- clean Ru(0001), reaction Ru(EtCp)(NC4H4) → Ru(EtCp)* + NC4H4* (Ru(EtCp)(NC4H4) = (ethylcyclopentadienyl)(pyrrolyl)ruthenium) at a full inhibitor layer of (dimethylamino)trimethylsilane (bound by SiMe3(NMe2) → SiC5H14N* + ½ H2; 1.9 per nm²), less one molecule per cell,, supercell area 1.57 nm², p_gas = 10 Pa: transition-state theory on rev-vdW-DF2//r²SCAN+rVV10 (remark: not checked against measurements; from a constrained structure, not a true saddle; with estimated vibrations) Arrhenius activation energy of the reaction from the adsorbed state (250 °C) 0.98 eV, log10 of the rate constant of the reaction from the adsorbed state in s⁻¹ (250 °C) 3.7, log10 of the reverse rate constant in s⁻¹ (250 °C) 4.0, log10 of the forward rate per site in s⁻¹, ignoring the reverse reaction (250 °C) 3.6
- Si, Tl(Si), charge 0, spin 1/2, about C3v symmetry, nucleus: Si with 4 Si at 2.35 to 2.36 Å, 6.14 Å from the atom with the most spin, mean of 3 alike: r²SCAN on HSE06 geometries (remark: probably depends on the cell's size; the isotropic part lacks core polarization) isotropic ²⁹Si hyperfine coupling a -6.05 MHz, axial ²⁹Si hyperfine coupling b (A∥ = a + 2b) -3.27 MHz
- Ir4Si5 in P21/m, r2SCAN structure, axes b < a < c: LAK product ρλ of resistivity and mean free path (constant mean free path, from the conductivity's mean over directions) 29.1 ×10⁻¹⁶ Ω m²
- Al(C2H5)(2,4-pentanedionate) on RhAl(110) with Al/Rh termination, acac: acetylacetonate: optB88-vdW//rev-vdW-DF2 (remark: the same calculation in rev-vdW-DF2 missed its lab check) formation energy (against Al(s), CH4(g), H2O(g) and H2(g)) 2.60 eV
- the gas-phase dissociative electron attachment e⁻ + TeBr(NH2) → Te(NH2)⁻ + Br: B2GP-PLYP-D3(BJ)//ωB97X-D3(BJ) (remark: not checked against measurements) thermochemical threshold energy at 0 K 0.74 eV
- amorphous In-Zn-O with In:Zn = 1:3, Zn atom (neighbours O at 2.08, 2.09, 2.12, 2.12 and 2.18 Å; H at 1.89 Å; nearest metal Zn at 2.82 Å; 1.89 Å from the defect) at interstitial H (charge 0; as H on metal; nearest metals Zn at 1.9 Å, Zn at 2.2 Å, Zn at 2.7 Å, Zn at 2.7 Å and Zn at 2.9 Å): r2SCAN meta-GGA (remark: a learned potential made the glass; the isotropic part lacks core polarization; this form is never the stable one in HSE06) isotropic ⁶⁷Zn hyperfine coupling -26.9 MHz, principal ⁶⁷Zn hyperfine value (smallest in size) -16.1 MHz, principal ⁶⁷Zn hyperfine value (middle in size) -31.3 MHz, principal ⁶⁷Zn hyperfine value (largest in size) -33.2 MHz
- [Zn(C3H6NO2)(H2O)4]⁺(aq), octahedral, singlet, ligand bound by 1 amine N and 1 carboxyl O; ligand, in any protonation state: L-alaninate: ωB97M-V/SMD//B3LYP-D4 with no outer waters intrinsic atomic orbital charge on Zn 1.55 e, intrinsic atomic orbital charge on the L-alaninate ligand -0.80 e, mean intrinsic atomic orbital charge per water ligand 0.06 e, intrinsic atomic orbital charge on the most positive H 0.433 e
- perovskite compound SrZrO3, (001)-oriented film under 0% biaxial strain, Pnma phase, pseudocubic axes with a ≤ b, single domain, constant strain, T = 0 K: DFT-LDA (remark: not checked against measurements) mean static permittivity 33.5, static permittivity normal to the film 32.7, static permittivity along a 31.7, static permittivity along b 36.1, static permittivity along c 32.8
- polar Pca2₁ phase of ZrO2 with 6.25 cat.% Al and F on 3.12% of anion sites, zero external stress, random alloy modelled by one Zr30Al2O62F2 SQS: HSE06 hybrid DFT (remark: not checked against measurements) computed band gap (counting any defect levels) 5.6 eV
- rutile SnO2, Zn(Sn): HSE06 hybrid DFT distance from the Zn atom to its nearest neighbour, O (charge +1) 1.89 Å, displacement of the Zn atom from the lattice site (charge +1) 0.46 Å, distance from the Zn atom to its nearest neighbour, O (charge -1) 2.05 Å, displacement of the Zn atom from the lattice site (charge -1) 0.00 Å, distance from the Zn atom to its nearest neighbour, O (charge -2) 2.09 Å, displacement of the Zn atom from the lattice site (charge -2) 0.01 Å
- the aqueous equilibrium [Zn(H2O)6]²⁺ + C3H5NO2S²⁻ ⇌ [Zn(C3H5NO2S)(H2O)2] + 4 H2O, ligand, in any protonation state: L-cysteinate: r²SCAN-D4/SMD//B3LYP-D4 with 12 explicit outer waters (remark: the same calculation in ωB97M-V/SMD missed its lab check; the method's mean absolute error on like measurements is 1.9 log units) log10 of the binding constant at 25 °C 13.9
- perovskite-type SrTiO3 in which barium replaces 3 of the strontium atoms in 4 formula units, lowest arrangement found, (110) film clamped to the lattice of SrRuO3, space group Pmm2, pseudocubic axes a ≤ b: DFT (PBEsol) (remark: not checked against measurements; for one orientation of the dopants) lattice constant a 3.956 Å, lattice constant b 3.956 Å, lattice constant c 3.900 Å, volume per formula unit 61.02 Å³, mean bond angle at the anions that join octahedra 173.8 degrees, largest deviation of a cell angle from 90° 1.6 degrees